Calculated properties

r²SCAN+rVV10 gives the reaction O-SiH2Me* + H2O → O-SiHMe(OH)* + H2 (co-reactant's ligand exchange; following O-H* + SiH3Me → O-SiH2Me* + H2; the grafted Si is bonded to one O of the surface) on SiO₂ (amorphous, OH coverage 4.1 nm⁻²) (simulation box cross-sectional area: 1.45 nm2) (remark: one patch of a glass that a learned potential made; charges from the smooth valence density) an atoms-in-molecules (Bader) charge on the reacting silicon in the activated complex of 2.91 e.